Computed values

LDA run on Sn-substituted perovskite CaTiO3 (5 Sn on Ti sites per 8 formula units), single SQS, zero stress, space group P1, pseudocubic axes with a ≤ b ≤ c (remark: the same calculation in r2SCAN+rVV10 missed its lab check; the cell is polar, so this may be a frozen ferroelectric's response) finished: fractional soft-mode contribution to ε_ion along c = 0.11